Simulation summary

Q: What does PET-OMAD-S+D3(BJ) (machine-learned potential) give for In4TeSe2S (Pm, No. 6)?
A: The modulus of rigidity (Hill average) is 16.20 GPa, the isotropic Young's modulus in the Voigt–Reuss–Hill (VRH) scheme is 41.51 GPa and the Poisson's ratio ν_H in the Hill approximation is 0.281.

Q: What does PET-MAD-S 1.6 (machine-learned potential) give for La8Sb2Te4SeS (C2/m)?
A: The modulus of rigidity (Hill average) is 28.74 GPa, the isotropic Young's modulus in the Voigt–Reuss–Hill (VRH) scheme is 73.99 GPa, the highest Γ-point phonon frequency of the simulation cell is 215.7 1/cm, the La4SbTe2Se–La4SbTe2S mixing energy (P2/m endmembers as reference) is 0.463 meV per atom, the Poisson's ratio ν_H in the Hill approximation is 0.287 and the longitudinal wave velocity of the polycrystalline aggregate is 3.901 km/s.

Q: What does PET-OMat-S (machine-learned potential) give for Y8Ge5Sn (I-4, No. 82)?
A: The modulus of rigidity (Hill average) is 37.34 GPa, the isotropic Young's modulus in the Voigt–Reuss–Hill (VRH) scheme is 93.52 GPa, the elastic stiffness constant C11 is 132.5 GPa, the elastic stiffness constant C12 is 25.58 GPa, the elastic stiffness constant C13 is 28.05 GPa and the elastic stiffness constant C33 is 138.5 GPa.

Q: What does SevenNet-0 (machine-learned potential) give for KIrF6 (R-3m, No. 166)?
A: The modulus of rigidity (Hill average) is 3.37 GPa, the isotropic Young's modulus in the Voigt–Reuss–Hill (VRH) scheme is 9.46 GPa, the elastic stiffness constant C11 is 19.34 GPa, the elastic stiffness constant C12 is 16.25 GPa, the elastic stiffness constant C13 is 10.79 GPa and the elastic stiffness constant C33 is 36.40 GPa.

Task: estimate the MACE-MPA-0 (machine-learned potential) result for Sr2Ru3O8 (C2/m, No. 12).
Answer: modulus of rigidity (Hill average) 21.57 GPa, isotropic Young's modulus in the Voigt–Reuss–Hill (VRH) scheme 60.13 GPa, Poisson's ratio ν_H in the Hill approximation 0.394, longitudinal wave velocity of the polycrystalline aggregate 4.740 km/s, speed of sound (shear waves, polycrystal) 1.984 km/s and Debye temperature (elastic) 276.3 K

Task: estimate the rVV10 result for TaTe3 (P21/m, No. 11).
Answer: modulus of rigidity (Hill average) 20.08 GPa, isotropic Young's modulus in the Voigt–Reuss–Hill (VRH) scheme 51.49 GPa and Poisson's ratio ν_H in the Hill approximation 0.282

Q: What does MACE-MPA-0 (machine-learned potential) give for LiCdInSe3 (Cm, No. 8)?
A: The modulus of rigidity (Hill average) is 14.01 GPa, the isotropic Young's modulus in the Voigt–Reuss–Hill (VRH) scheme is 36.68 GPa, the Poisson's ratio ν_H in the Hill approximation is 0.309, the longitudinal wave velocity of the polycrystalline aggregate is 3.294 km/s, the speed of sound (shear waves, polycrystal) is 1.733 km/s and the Debye temperature (elastic) is 190.1 K.

Q: What does DFT (PBEsol) give for RbSe (P-62m, No. 189)?
A: The modulus of rigidity (Hill average) is 7.53 GPa, the isotropic Young's modulus in the Voigt–Reuss–Hill (VRH) scheme is 19.36 GPa, the elastic stiffness constant C11 is 30.02 GPa, the elastic stiffness constant C12 is 15.67 GPa, the elastic stiffness constant C13 is 9.86 GPa and the elastic stiffness constant C33 is 15.56 GPa.

Task: estimate the DFT (PBEsol) result for K4NiPdTe4 (C2/m, No. 12).
Answer: modulus of rigidity (Hill average) 10.04 GPa, isotropic Young's modulus in the Voigt–Reuss–Hill (VRH) scheme 26.57 GPa, highest Γ-point phonon frequency of the simulation cell 251.4 1/cm, K2PdTe2–K2NiTe2 mixing energy (Immm endmembers as reference) -0.956 meV per atom, Poisson's ratio ν_H in the Hill approximation 0.323 and longitudinal wave velocity of the polycrystalline aggregate 2.940 km/s

Q: What does PET-OMat-S (machine-learned potential) give for YGaSe2 (R-3m, No. 166)?
A: The modulus of rigidity (Hill average) is 24.18 GPa, the isotropic Young's modulus in the Voigt–Reuss–Hill (VRH) scheme is 59.77 GPa, the elastic stiffness constant C11 is 72.75 GPa, the elastic stiffness constant C12 is 19.37 GPa, the elastic stiffness constant C13 is 24.02 GPa and the elastic stiffness constant C33 is 59.56 GPa.

Q: What does PET-OMat-S (machine-learned potential) give for orthorhombic PtSi?
A: The modulus of rigidity (Hill average) is 61.25 GPa, the isotropic Young's modulus in the Voigt–Reuss–Hill (VRH) scheme is 164.7 GPa, the Poisson's ratio ν_H in the Hill approximation is 0.344, the longitudinal wave velocity of the polycrystalline aggregate is 4.619 km/s, the speed of sound (shear waves, polycrystal) is 2.250 km/s and the Debye temperature (elastic) is 303.1 K.

Q: What does hybrid DFT (HSE06) give for CsRb2Ag3P2 (R-3m)?
A: The modulus of rigidity (Hill average) is 10.15 GPa, the isotropic Young's modulus in the Voigt–Reuss–Hill (VRH) scheme is 26.48 GPa, the elastic stiffness constant C11 is 35.04 GPa, the elastic stiffness constant C12 is 11.55 GPa, the elastic stiffness constant C13 is 17.48 GPa and the elastic stiffness constant C33 is 43.32 GPa.

Task: estimate the MACE-MPA-0 (machine-learned potential) result for HfPt2Au (P4/mmm, No. 123).
Answer: modulus of rigidity (Hill average) 68.99 GPa, isotropic Young's modulus in the Voigt–Reuss–Hill (VRH) scheme 185.4 GPa, elastic stiffness constant C11 244.6 GPa, elastic stiffness constant C12 196.0 GPa, elastic stiffness constant C13 145.1 GPa and elastic stiffness constant C33 320.3 GPa

Task: estimate the PET-OMat-S (machine-learned potential) result for Co4NiPt4Cu (Cm, No. 8).
Answer: modulus of rigidity (Hill average) 69.80 GPa, isotropic Young's modulus in the Voigt–Reuss–Hill (VRH) scheme 187.6 GPa, highest Γ-point phonon frequency of the simulation cell 255.8 1/cm, Co4Ni5Cu–Co4Pt5Cu mixing energy (Cm endmembers as reference) -14.80 meV per atom, Poisson's ratio ν_H in the Hill approximation 0.344 and longitudinal wave velocity of the polycrystalline aggregate 4.514 km/s

Q: What does DFT (PBEsol) give for Sr2Sn3O8 (C2/m, No. 12)?
A: The modulus of rigidity (Hill average) is 44.17 GPa, the isotropic Young's modulus in the Voigt–Reuss–Hill (VRH) scheme is 116.8 GPa, the Poisson's ratio ν_H in the Hill approximation is 0.322, the longitudinal wave velocity of the polycrystalline aggregate is 5.451 km/s and the speed of sound (shear waves, polycrystal) is 2.793 km/s.

Task: estimate the PET-MAD-S 1.6 (machine-learned potential) result for TiSiC2 (Pmc21, No. 26) (remark: doubtful: the cell is unstable against strain in DFT).
Answer: modulus of rigidity (Hill average) 79.44 GPa, isotropic Young's modulus in the Voigt–Reuss–Hill (VRH) scheme 202.2 GPa, Poisson's ratio ν_H in the Hill approximation 0.273, longitudinal wave velocity of the polycrystalline aggregate 8.307 km/s, speed of sound (shear waves, polycrystal) 4.642 km/s and Debye temperature (elastic) 686.5 K